DFT results

vdW-DF2 predicts that the (010) face of TiNbSi$_{2}$ [Immm, no. 71] (film 6.7 angstroms in thickness) has a work function of 3.74 eV.
DFT (LDA) predicts that a Sb-for-Te substitution (site 4 of 4) in a sheet of Ga$_{3}$Te$_{2}$Se (8.33% Sb substitution) has a work function of 5.18 eV.
DFT-PBE gives a (001) film of Pt2Ni3Cu (about 12 Å thick ({101} on the underlying tetragonal axes), with Co for the outermost Ni) a work function of 5.17 eV.
DFT (r2SCAN) gives a thin film exposing the (10$\bar{1}$0) face of potassium hexafluororhodate(IV) (approximately 10 Å thick, with Na on the outermost K sites) (remark: doubtful: the run may have ended in a false, metastable or unconverged electronic or spin state) a work function of 6.48 eV.
DFT-PBE gives the (11$\bar{2}$0) face of CoAg [R$\bar{3}$m, no. 166] (film 9.5 angstroms in thickness) a work function of 4.19 eV.
DFT (r2SCAN) gives a thin film exposing the (001) face of YNi (approximately 11 Å thick, with Cr on the outermost Ni sites) a work function of 3.22 eV.
DFT (LDA) gives the (110) surface of NiCuAl2 [P4/mmm] (6.2 Å film) a work function of 4.95 eV.
DFT-PBE predicts that the (110) face of TiTaSi$_{4}$ [F222, no. 22] (film 8.3 angstroms in thickness) has a work function of 4.01 eV.